First-principles data

| Crystal | Case | Theory | Remark | Energy of the atom in the outermost layer relative to the ninth layer [eV] | Segregation energy from the ninth to the second atomic layer, negative if favourable [eV] | E_seg, 9th → 3rd layer, under a dimer row (negative if favorable) [eV] | Layer-9-to-layer-4 segregation energy, inter-row position, negative values favour segregation [eV] |
|---|---|---|---|---|---|---|---|
| clean Si(001)-(2×1) | neutral S atom on Si's site, 2.36 nm² cell | HSE06-D3(BJ)//r2SCAN+rVV10 | r2SCAN+rVV10 missed its lab check; its electronic state is in doubt; the reference's carrier lies at the surface, so it depends on that one's depth | -3.28 | -1.37 | -1.30 | -0.21 |